Computed values

OFR2 run on RhSb3 (Im-3) finished: net magnetic moment μ = 0.00 μ_B/atom
r2SCAN run on Mo3Re2C (P4132), (221) surface finished: γ_surf = 2.97 J/m2
r²SCAN+U run on Sr8Y3Cu8BeNb4O32 (P1) finished: bulk modulus = 130 GPa
r2SCAN run on half-Heusler SnRhTa finished: average volume per atom = 19.4 A^3/atom